| formula | space group | functional | result |
|---|---|---|---|
| La<sub>6</sub>MgGe<sub>2</sub>Se<sub>14</sub> | P3, No. 143 | r2SCAN+rVV10 | calculated lowest direct bandgap 1.98 eV |
| Sr<sub>2</sub>Mg<sub>3</sub>H<sub>10</sub> | C2/m, No. 12 | r2SCAN shifted to the HSE06 gap | direct absorption onset at α = 1 μm⁻¹ 4.37 eV; calculated absorption threshold measured from the band-gap energy 0.50 eV; direct absorption onset at α = 10 μm⁻¹ 4.92 eV; absorption coefficient at 589 nm from direct transitions 0.00 per μm; photovoltaic efficiency limit of a 0.5 μm film from direct optical transitions 0.0 % |